Simulation summary

We ran r2SCAN on Hf2ZrAu4Sn4 (I-42m) and found that its energy above the hull (EAH) is 2 meV/atom, its atomization energy per atom is 4.56 eV atom⁻¹, its mass density is 10.72 g cm⁻³ and its formation energy per atom including spin-orbit coupling is -0.495 eV atom⁻¹.
When GaSrBaGeN (P2₁/m, #11) is calculated with r2SCAN+rVV10, the average Ba Bader charge is 1.30 e, the average Sr Bader charge is 1.43 e, the average Ga Bader charge is 0.31 e, the average Ge Bader charge is -1.30 e and the average N Bader charge is -1.74 e.
When CoNiBa₂N₂ (Pmmm, #47) is calculated with r2SCAN, the mean Ba Bader volume is 24.2 Å3, the mean Ni Bader volume is 18.2 Å3, the mean Co Bader volume is 18.3 Å3 and the mean N Bader volume is 13.8 Å3.
We ran r2SCAN+rVV10 on beta-cesium tin bromide and found that its formation enthalpy is -1.35 eV atom⁻¹.
We ran r2SCAN on BiSn₅In₄ (P4/mmm, #123) and found that its CIELAB lightness L* is 94, its CIE a* is -1, its CIELAB b* is 0.00 and its C* (CIELAB color) is 1.
When InRhNd (P6̄2m, #189) is calculated with r2SCAN, the mean Nd Bader volume is 20.1 Å3, the mean Rh Bader volume is 24.8 Å3 and the mean In Bader volume is 22.3 Å3.
We ran r2SCAN on GdY2Mg3ZnTl2 (Amm2) and found that its abs(m_spin) on Gd (SOC) is 7.17 μB.
We ran r2SCAN on Pd6PtCu5 (Cmmm) and found that its CIELAB lightness L* is 84, its CIE a* is 0.00, its CIELAB b* is 6 and its C* (CIELAB color) is 6.
When TaAgSe₃ (Cmcm, #63) is calculated with r2SCAN, the R(450 nm) is 41 %, the R(550 nm) is 39 %, the R(633 nm) is 38 % and the R(650 nm) is 38 %.
We ran r2SCAN on InZnNb₄C₂ (P6̄m2, #187) and found that its Nb 4d electron count per atom (filled states) is 4.2, its niobium 4d band centre (filled states only, Fermi level at zero) is -3.04 eV, its Zn 3d electron count per atom (filled states) is 9.9, its zinc 3d band centre (filled states only, Fermi level at zero) is -6.93 eV, its In 5s electron count per atom (filled states) is 1.1 and its indium 5s band centre (filled states only, Fermi level at zero) is -6.06 eV.
When Bi₂Se₂S (R3̄m, #166) is calculated with r2SCAN+rVV10, the K0 is 34 GPa.
When SnNi₉Sb₂ (P4/mmm, #123) is calculated with r2SCAN, the main component Vzz of the EFG tensor at Sn is -0.31 ×10²¹ V/m², the Sn quadrupolar asymmetry parameter ηQ is 0.00, the main component Vzz of the EFG tensor at Sb is 0.40 ×10²¹ V/m², the Sb quadrupolar asymmetry parameter ηQ is 0.00, the unsigned quadrupole coupling constant (QCC) of Sb is 5.20 MHz and the highest-frequency Sb NQR line is 1.56 MHz.
We ran r2SCAN on InTaO₄ (indium tantalate) (I4₁md, #109) and found that its formation enthalpy is -2.57 eV atom⁻¹.
We ran r2SCAN+rVV10 on AgAl2Te3I (Cm) and found that its Te 5p-band center vs. VBM (occupied states) is -2.84 eV, its I 5p electron count per atom (filled states) is 5.3 and its I 5p-band center vs. VBM (occupied states) is -3.02 eV.
When Hf₃Sr₄O₁₀ (I4/mmm, #139) is calculated with r2SCAN shifted to the HSE06 gap, the long-wavelength refractive index is 1.92, the ε∞ is 3.70, the real refractive index (589 nm) is 1.95, the birefringence in the long-wavelength limit is 0.015, the birefringence at 589 nm is 0.016 and the constringence is 43.
When ZnCo₂Hf (Fm3̄m, #225) is calculated with r2SCAN, the ε″ (interband, 3 eV) is 13 and the ε″ (interband, 5 eV) is 12.